Simulation summary

We ran r2SCAN+rVV10 on Tl₂Cd₃Te₄ (Pnma, no. 62) and found that its magnetization M is 0.00 μB per atom.

When Au₂TlSb (P6̄m2, no. 187) is calculated with r²SCAN, the atomic volume is 24.0 Å³/atom.